First-principles data

formula  case  method  remark  result
MeSH adsorbed on amorphous SiO2 with 4.1 F per nm²  coverage 0.69 per nm², intact  r²SCAN+rVV10  one small patch, and a learned potential made the glass; the surface is metastable, as it has a lower form  d_min(S_ads···F_surf), nonbonded 3.05 Å; largest Δr(S–C) upon adsorption 0.001 Å; largest Δr(C–H) upon adsorption 0.001 Å; largest Δr(S–H) upon adsorption 0.000 Å
H2S on mono-F-terminated Si(100)-(2×1), both dimer atoms carrying one F each  coverage 0.85 × 10¹⁴ cm⁻², molecular state  r²SCAN+rVV10  -  d_min(S_ads···F_surf), nonbonded 2.99 Å; largest Δr(S–H) upon adsorption 0.001 Å